With HSE06+D3(BJ), we obtain for a neutral Mo vacancy (site 2 of 3) in Mo3VS6Se2 (P3m1) (36 atoms/cell) a density of states within about 0.4 eV of the Fermi energy of 0.137 states/eV per atom, a spin polarisation in the vicinity of the Fermi level of 36.43 %, a total magnetic moment per cell of 3.016 Bohr magnetons and a largest on-site spin moment of 1.196 Bohr magnetons.

With GGA-PBEsol, we obtain for an As-for-Al substitution (3-fold site) in NiAl3 (Pnma) (substituted fraction x = 1/24) a substitution energy of 0.66 eV.

With GGA-PBEsol, we obtain for MgCo2As2 (Fmmm) a density of states within about 0.4 eV of the Fermi energy of 0.585 states/eV per atom, a spin polarisation in the vicinity of the Fermi level of -0.55 %, a Hill shear modulus of 32.27 GPa, an E_VRH of 88.93 GPa, a largest on-site spin moment of 0.505 Bohr magnetons and a Voigt-Reuss-Hill Poisson ratio ν_VRH of 0.378.

With HSE, we obtain for the (11-20) surface of TaSnSe2 (P63/mmc) (6.8 Å film) (remark: doubtful) an electron work function of 4.36 eV.

Calculations on a Sc-for-Ca substitution (next to 12 Al, 3 Ba and 1 Ca) in ordered Ba0.25Ca0.75Al2 (P3m1) (substituted fraction x = 1/9) with HSE (remark: doubtful: it includes the strain energy of another functional's geometry) yield a substitution energy of 0.10 eV.

Calculations on Pd2Au7 (P-31m) with EAM (force field) yield a Hill shear modulus of 31.96 GPa, an E_VRH of 90.30 GPa, a c11 of 225.1 GPa, a c12 of 150.2 GPa, a c13 of 140.4 GPa and a c33 of 238.3 GPa.

Calculations on neutral antisite Ti on the Al sublattice in Ti2AlC (R-3m) (28-atom cell, chemical potentials of the pure elements) with HSE (remark: doubtful: it includes the strain energy of another functional's geometry) yield a formation enthalpy of 1.33 eV.

Calculations on a neutral Ca vacancy (4-fold site) in Ca2Pb (Pnma) (Pb-rich environment, 24 atoms per supercell) with HSE (remark: doubtful: it includes the strain energy of another functional's geometry) yield a formation enthalpy of 0.73 eV.

Calculations on Fe2Pt4Ni3 (C2/m) with PET-OMat-S (machine-learned potential) yield a bulk modulus K of 204 GPa.

With SevenNet-0 (machine-learned potential), we obtain for the SrSbS2I(0 1 0) surface (P2_1/m) (13.1 Å slab) a specific surface energy of 0.18 J/m2.

Calculations on neutral antisite In on the B sublattice in InAl2BP4 (Pm) (32 atoms/cell) with GW (G0W0 from r2SCAN) yield a theoretical largest eigenvalue gap in the neighborhood of the Fermi level of 1.648 eV and a theoretical energy gap between occupied and unoccupied states of 1.648 eV.

With r²SCAN, we obtain for La substituting for Y in MgYSc4 (P4/mmm) (1 in 4) a unit cell dimension a of 3.402 Å, a lattice constant c of 13.45 Å, a doped-site bond distance d_avg, averaged over the 12 nearest neighbours of 3.437 Å and a change in average atomic volume of 0.436 %.

Calculations on the (100) surface of TaFePt2 (I4/mmm) (5.7 Å film) with HSE (remark: doubtful: it includes the strain energy of another functional's geometry) yield a specific surface energy of 2.60 J/m2.

With HSE, we obtain for the Hf4IrAu(1 1 0) surface (P4/mmm) (6.8 Å slab) a density of states within about 0.2 eV of the Fermi energy of 0.706 states/eV per atom.

Calculations on a C-for-N substitution (site 3 of 4) in B7N4P3 (Imm2) (25% C doping) with r2SCAN+D3(BJ) yield a theoretical energy gap between occupied and unoccupied states of 0.000 eV.

Calculations on Mn4FePtNi4 (P4/m) with r²SCAN yield a bulk modulus K of 161 GPa.

Calculations on the Ga4AlN2As3(11-20) surface (R3m) (5.5 Å slab) with PET-OMAD-S (machine-learned potential) yield a specific surface energy of 0.46 J/m2.

With GGA-PBEsol, we obtain for ordered ZnSnSi0.5Ge0.5O5 (C2) an enthalpy of mixing ΔH_mix from the C2/c end members ZnSnGeO5 and ZnSnSiO5 of 3.193 meV atom⁻¹.

Calculations on the HfTa2Nb2(0001) surface (R-3m) (9.5 Å slab) with GGA-PBEsol yield a specific surface energy of 2.77 J/m2.

Calculations on a 2D form of MnTe2 (P-3m1) (2L) with rVV10 yield an energy of cleavage of 0.54 J/m2.

Calculations on a (100) film of Mg2Ag2In (about 8 Å thick (on the ordered crystal's own axes)) with r²SCAN yield a density of states within about 0.2 eV of the Fermi energy of 0.375 states/eV per atom.

With HSE, we obtain for a neutral Mn vacancy (next to 6 Co and 2 Ni) in Mn6Co5Ni (Immm) (24-atom cell, chemical potentials of the pure elements) (remark: doubtful: it includes the strain energy of another functional's geometry) a formation enthalpy of -0.61 eV.

Calculations on neutral antisite Ti on the Zr sublattice (next to 1 Ge and 4 Si) in ordered ZrTiGe0.5Si0.5 (P4mm) (24-atom cell, chemical potentials of the pure elements) with optB86b-vdW (remark: doubtful: it includes the strain energy of another functional's geometry) yield a formation enthalpy of 0.69 eV.

With GGA-PBEsol, we obtain for a Ge-for-In substitution (11-fold site) in PdIn2 (C2/m) (substituted fraction x = 1/24) a substitution energy of 0.26 eV.

Calculations on an O-for-N substitution (next to 2 Ga and 2 In) in ordered In0.2Ga0.8N (Imm2) (substituted fraction x = 1/15) with GGA-PBEsol yield a substitution energy of -1.58 eV.

Calculations on a H-for-O substitution (site 7 of 9) in δ-SrSiO3 (substituted fraction x = 1/18) with r²SCAN yield a unit cell dimension a of 6.985 Å, a b of 6.956 Å, a lattice constant c of 9.817 Å, a ⟨dNN⟩ at the dopant site of 1.505 Å and a change in average atomic volume of 2.094 %.

Calculations on a Cd-for-Pd substitution (site 3 of 5) in MnPd14Au (P4/mmm) (substituted fraction x = 1/28) with r²SCAN yield a density of states within about 0.4 eV of the Fermi energy of 1.122 states/eV per atom, a spin polarisation in the vicinity of the Fermi level of -20.35 % and a largest on-site spin moment of 4.331 Bohr magnetons.

Calculations on the Rb2PtH6(1 1 0) surface (Fm-3m) (6.0 Å slab) with HSE yield a vertical distance between the film's topmost and bottommost nuclei of 4.974 Å and a shortest interatomic contact of 1.625 Å.

Calculations on neutral antisite Al on the Zn sublattice (site 2 of 3) in ScZn3AlO6 (R3m) (33-atom cell, chemical potentials of the pure elements) with r²SCAN yield a formation enthalpy of -1.99 eV.

With DFT-LDA, we obtain for KI (Fm-3m) a Hill shear modulus of 7.36 GPa, an E_VRH of 19.15 GPa, a c11 of 40.40 GPa, a c12 of 3.85 GPa, a c44 of 3.57 GPa and a Voigt-Reuss-Hill Poisson ratio ν_VRH of 0.301. Experimentally, KI (Fm-3m) has a shear modulus of 6.21 GPa, a Young's modulus of 14 GPa, a C11 of 27.55 GPa (single crystal, 298 K), a C12 of 4.36 GPa (NaCl type, single crystal, 298 K, adiabatic), a C44 of 3.7 GPa (cubic, single crystal, 298 K) and a Poisson's ratio of 0.288 (rock salt, single crystal, 298 K, Hill average of single-crystal constants, ultrasonic pulse).

Calculations on a Pb-for-Sn substitution in ordered Sn0.2Ge0.8S0.2Se0.8 (R3m) (substituted fraction x = 1/4) with HSE (remark: doubtful: the k-points may have missed a band edge, or a crossing of bands) yield a theoretical largest eigenvalue gap in the neighborhood of the Fermi level of 0.624 eV and a theoretical energy gap between occupied and unoccupied states of 0.624 eV.

Calculations on a (10-10) surface slab of Ta2NbP3 (film thickness ca. 10 Å, Miller–Bravais indices {11-20} in the hexagonal parent, W substitution at the outermost Ta positions) with HISS+SOC yield a density of states within about 0.2 eV of the Fermi energy of 0.342 states/eV per atom.